First-principles data

With rSCAN, we obtain for CdZnTe2 in R-3m a DOS near EF (about ±0.2 eV) of 0.396 states/eV per atom and an average band velocity magnitude at EF of 5.159 10⁵ m/s.
Calculations on monoclinic AlGaInP₃ in Cm (uniaxial strain ∥ [010]: -0.5%) with DFT (PBEsol) yield a V/N of 21.8 Å³/atom.
Calculations on hexagonal CMo in P6₃mc with DFT-LDA yield a DOS near EF (about ±0.2 eV) of 0.417 states/eV per atom and a ΔE relative to P3m1 of -55.68 meV/atom.
With DFT-LDA, we obtain for V3Ge in P63/mmc a net spin moment of 0.00 μB/atom.